reaction Ru(EtCp)(dmpd)* → Ru(cyclo[C(CH2CH3)CCHCHCH])(dmpd)* + H* on Ru(10-15), dmpd: 2,4-dimethylpentadienyl by harmonic transition-state theory on RPBE//rev-vdW-DF2 (remark: the barrier may be far too high, as the path may not begin at the reactant's lowest pose; no saddle, as the path falls straight to the products) → log10 k_fwd (s⁻¹) at 200 °C 6.6, log10 k_fwd (s⁻¹) at 300 °C 7.6, log10 k_fwd (s⁻¹) at 400 °C 8.3, log10 of the reactive sticking coefficient at 300 °C 0.0